DFT results

Formula & Symmetry & Case & Theory & Result \\
\hline
tetragonal Mg5S4Se & I-4m2 & - & PBE0 & computed smallest direct gap 4.773 eV \\
monoclinic Li2P3 & C2/m & - & LDA & formation energy -0.3 eV per atom \\
rhombohedral SbFeO3 & R3m & -0.75% [0001] uniaxial strain & SevenNet-l3i5 (machine-learned potential) & energy relative to the unstrained cell 0.241 meV/atom; uniaxial stress, positive in tension -0.766 GPa \\
rhombohedral In4AlAs2Sb3 & R3m & - & PET-OMAD-S+D3(BJ) (machine-learned potential) & bulk modulus 52 GPa \\
monoclinic GeSi7 & C2/m & - & r²SCAN & shortest distance from Ge to its first shell of neighbours 2.386 Å; longest distance from Ge to its first shell of neighbours 2.398 Å \\
AlLaFe2O6 & R3 & - & GGA-PBEsol & largest spin moment on one atom 3.573 μB \\
monoclinic TiTa5Ru6 & P2/m & pressure: 6 GPa & PET-OMAD-S (machine-learned potential) & volume 15 Å³ per atom \\
monoclinic ScIn4AlN6 & Cm & -2% [100] uniaxial strain & GGA-PBE & energy relative to the unstrained cell 3.018 meV/atom; uniaxial stress, positive in tension -3.179 GPa \\